With rev-vdW-DF2, we obtain for BaZnF4 [R-3m] (remark: doubtful: it includes the strain energy of another functional's geometry) a formation energy of -3.00 eV/atom.
With GGA-PBE, we obtain for Pb6S5Se [P-3m1] (remark: doubtful: it includes the strain energy of another functional's geometry) a formation energy of -0.56 eV/atom.
With PET-OMat-S (machine-learned potential), we obtain for InTi2S3 [P-3m1] a formation energy of -1.10 eV/atom.
Calculations on MoNbO5 [Amm2] with LAK (remark: doubtful: it includes the strain energy of another functional's geometry) yield a formation energy of -2.57 eV/atom.
Calculations on HgInNaEu [P4/nmm] with GGA-PBE yield a formation energy of -0.35 eV/atom.
With GGA-PBEsol, we obtain for NiMoSiGe [Pmm2] (remark: doubtful: it includes the strain energy of another functional's geometry) a formation energy of -0.21 eV/atom.
With r²SCAN, we obtain for ordered Cd0.25Zn0.75O [R3m] a formation energy of -1.47 eV/atom.
Calculations on ZnMn3 [I4/mmm] with GGA-PBEsol yield a formation energy of 0.10 eV/atom.